DFT results

When an O atom (bonded to 3 In and 1 Ga at 1.91 to 2.27 Å) in amorphous InGaZnO4 (cooled at 270 K/ps) (defect-free, quenched sample 6) is calculated with LAK on r²SCAN geometries (remark: such values missed their lab check; a learned potential made the glass; the sign means little, as η is near 1), the nuclear quadrupole coupling constant C_Q of ¹⁷O is -2.65 MHz.